Simulation summary

| crystal | symmetry | system | method | remark | isotropic ¹¹⁵In hyperfine coupling a [MHz] | axial ¹¹⁵In hyperfine coupling b (A∥ = a + 2b) [MHz] |
|---|---|---|---|---|---|---|
| bixbyite In2O3 | Ia-3 | Hf on In's site next to Zn on In's site, charge +1, spin 1/2, on the In site with 6 O at a mean 2.19 Å and the In site with 6 O at a mean 2.19 Å, about C1 symmetry, nucleus: In with 6 O at 2.16 to 2.24 Å, 2.24 Å from the atom with the most spin | r2SCAN on HSE06 geometries | a lower, rearranged state exists; the isotropic part lacks core polarization | -77.1 | -0.44 |
| Si | - | Au_Si–In_Si complex, charge -1, spin 1/2, about Cs symmetry, nucleus: In with 3 Si at 2.53 to 2.54 Å and 1 Au at 2.74 Å, part of the defect, 3.84 Å from the atom with the most spin | hybrid DFT (HSE06) | the isotropic part lacks core polarization | -53.3 | 5.23 |